HSEsol gives FeCo10Ni (Pmm2, #25) a net magnetization of 1.83 μB/atom. BEEF-vdW predicts that RuCo7 (P-6m2, #187) has a net magnetization of 1.40 μB/atom. PBEsol+SOC predicts that MnCoAl (I4mm, #107) has a net magnetization of 0.98 μB/atom. r2SCAN+rVV10 predicts that Cr4AgZnO8 (F-43m, #216) has a net magnetization of 0.79 μB/atom.